- (0001)-cut slab of B4 (wurtzite, P63mc) ZnO with 10 cationic layers and vacuum on both sides, 2×2 cell, with 2 × (F⁻ added on the positive face and H⁺ added on the negative face) per 36 Å² cell: r2SCAN+rVV10 (remark: not checked against measurements) surface stress along the cell's 6.46 Å edge (positive if tensile) 1.38 N/m, surface stress perpendicular to the cell's 6.46 Å edge (positive if tensile) 1.28 N/m, magnitude of the shear surface stress along the cell's 6.46 Å edge 0.08 N/m